First-principles data

HSE06 (partly with r2SCAN force constants) + T-matrix and Boltzmann transport predicts that a Zn-on-Si substitution in 4H-silicon carbide (space group P63mc) (4H, Si(h) site, neutral charge state, 2 unpaired electrons, directionally averaged) (remark: the same calculation in r2SCAN missed its lab check; leaves out scattering by the defect's spin or reorientation; rough, as its electronic state depends on the k-points) has a lattice thermal conductivity at 300 K (1e17 defects/cm³) of 467 W/(m K), a lattice thermal conductivity at 300 K (1e18 defects/cm³) of 436 W/(m K), a lattice thermal conductivity at 300 K (1e19 defects/cm³) of 331 W/(m K) and a lattice thermal conductivity at 300 K (1e20 defects/cm³) of 169 W/(m K).